Computed values

## BiSiTe₃ (P-31m), vacant Te site (Va_Te), optimal growth conditions for forming the defect
r2SCAN+rVV10 with HSE06 band edges results
remark: further charges may be stable
ΔH_f (E_F = E_VBM + E_g/2): 1.60 eV

## Ga3AlO6 (R-3), Ga vacancy, site 6c at 0 0 0.32, in the growth that favours it most
r2SCAN with HSE06 band edges results
ΔH_f (E_F = E_VBM + E_g/2): 3.69 eV

## α-Al₂O₃, Cu interstitial (Cuᵢ), optimal growth conditions for forming the defect
r2SCAN with HSE06 band edges results
ΔH_f (E_F = E_VBM + E_g/2): 5.90 eV

## Si2ON2 (Cmc21), interstitial Ti, in the growth that favours it most
r2SCAN with HSE06 band edges results
ΔH_f (E_F = E_VBM + E_g/2): 4.08 eV

## MgSr₂BaSi₂O₈ (P-3m1), Li incorporated on the Sr sublattice (Li_Sr), optimal growth conditions for forming the defect
r2SCAN with HSE06 band edges results
remark: further charges may be stable
ΔH_f (E_F = E_VBM + E_g/2): -0.24 eV

## AlMgLa₃S₇ (P6₃), Si incorporated on the Al sublattice (Si_Al), optimal growth conditions for forming the defect
r2SCAN with HSE06 band edges results
ΔH_f (E_F = E_VBM + E_g/2): -0.12 eV

## GaMg₂CuS₄ (I-42m), H interstitial (Hᵢ), optimal growth conditions for forming the defect
r2SCAN with HSE06 band edges results
ΔH_f (E_F = E_VBM + E_g/2): 2.09 eV

## Sr2CaO3 (P-3m1), Sr vacancy, in the growth that favours it most
r2SCAN with HSE06 band edges results
ΔH_f (E_F = E_VBM + E_g/2): 0.40 eV

## AlGaSb₂ (I-42d), Ga-on-Al antisite defect (Ga_Al), optimal growth conditions for forming the defect
r2SCAN+rVV10 with HSE06 band edges results
ΔH_f (E_F = E_VBM + E_g/2): -0.02 eV

## Al₂GeSe (I-42d), Se-on-Al antisite defect (Se_Al), optimal growth conditions for forming the defect
r2SCAN with HSE06 band edges results
remark: further charges may be stable
ΔH_f (E_F = E_VBM + E_g/2): 3.00 eV

## BaHfSi3O9 (P-6c2), Er on Ba's site, in the growth that favours it most
r2SCAN with HSE06 band edges results
ΔH_f (E_F = E_VBM + E_g/2): 1.26 eV

## AuCl (I41/amd), Cl vacancy, in equilibrium with the phases into which the crystal would decompose
r2SCAN+rVV10 with HSE06 band edges results
ΔH_f (E_F = E_VBM + E_g/2): 1.75 eV

## ceria (CeO2) (Fm-3m), interstitial Mo, in the growth that favours it most
r2SCAN with HSE06 band edges results
remark: further charges may be stable
ΔH_f (E_F = E_VBM + E_g/2): -0.85 eV

## LaSeF (P6₃/mmc), F self-interstitial (Fᵢ), optimal growth conditions for forming the defect
r2SCAN with HSE06 band edges results
ΔH_f (E_F = E_VBM + E_g/2): 2.40 eV

## Dy2O3 (Ia-3), interstitial Co, in the growth that favours it most
r2SCAN with HSE06 band edges results
ΔH_f (E_F = E_VBM + E_g/2): 2.52 eV

## Zn₃CdSe₄ (Amm2), Se-on-Cd antisite defect (Se_Cd), optimal growth conditions for forming the defect
r2SCAN+rVV10 with HSE06 band edges results
remark: further charges may be stable
ΔH_f (E_F = E_VBM + E_g/2): 1.49 eV